Crystal  Method  Remark  Ta–V pair migration energy along [11̄0] (Ir sites) [eV]  Ta–V pair migration energy along [332̄] (Ir sites) [eV]
grain-boundary diffusion of Ta along the Σ11 (113)[11̄0] symmetric tilt boundary of fcc Ir  RPBE  the same calculation in r2SCAN missed its lab check  1.31  2.44